Calculated properties

| Crystal | System | Functional | Remark | Result |
|---|---|---|---|---|
| amorphous InGaZnO4 containing an H_i defect | N = 12 sites, environment 1 Ga + 1 Zn, mean | HSE06 | a learned potential made the glass; not checked against measurements; in r2SCAN it would probably ionise first at some sites | easiest single-hop barrier for hydrogen migration among the metal cations, charge state -1 0.80 eV |
| interstitial H in amorphous Ga-Zn oxide (Ga:Zn = 1:1) | mean over sites | DD-PBE0 | a learned potential made the glass; not checked against measurements; in r2SCAN it would probably ionise first at some sites; a larger cell would probably lower r2SCAN's barrier at some sites | easiest single-hop barrier for conversion of metal-bound hydrogen to hydroxyl, charge state -1 1.50 eV |
| an O vacancy holding two H in amorphous In-Ga-Zn oxide (In:Ga:Zn = 1:4:1) | mean over sites | DD-PBE0 | a learned potential made the glass; not checked against measurements | easiest single-hop barrier for hydrogen migration among the metal cations, charge state 0 0.92 eV; minimum single-hop activation energy for 2 M–H → M–H + OH (q = 0) 1.17 eV; lowest single-step Ea (2 M–H → H2, q = 0) 1.54 eV |
| two H trapped at one O vacancy in amorphous In–Ga–Zn–O with an In:Ga:Zn cation ratio of 1:3:6 | site-averaged | HISS | a learned potential made the glass; not checked against measurements | minimum single-hop activation energy for 2 M–H → M–H + OH (q = 0) 1.43 eV; easiest single-hop barrier for hydrogen migration among the metal cations, charge state 0 0.88 eV |
| two H trapped at one O vacancy in amorphous In–Ga–Zn–O with an In:Ga:Zn cation ratio of 4:2:3 | site-averaged | HSE06 (relaxed in HSE06) | a learned potential made the glass; not checked against measurements; in r2SCAN it would probably ionise first at some sites | easiest single-hop barrier for hydrogen migration among the metal cations, charge state 0 0.67 eV |
| oxygen vacancy in amorphous In–Ga–Zn–O (In:Ga:Zn = 2:1:1) | site-averaged | DD-PBE0 | a learned potential made the glass; not checked against measurements; in r2SCAN it would probably ionise first at most sites; a larger cell would probably lower r2SCAN's barrier at most sites | smallest single-jump barrier for the vacancy to move, charge 0 2.04 eV |
| interstitial hydrogen in amorphous indium gallium zinc oxide (In:Ga:Zn = 2:2:1) | mean over 6 sampled sites with 2 In nearby | HSE06 | a learned potential made the glass; not checked against measurements; in r2SCAN it would probably ionise first at some sites | easiest single-hop barrier for hydrogen migration among the metal cations, charge state -1 0.70 eV |
| a-In-Zn-O (In:Zn = 5:1) containing an H_i defect | site-averaged | DD-PBE0 | a learned potential made the glass; not checked against measurements | lowest single-hop barrier for proton transfer to another O, charge +1 0.68 eV |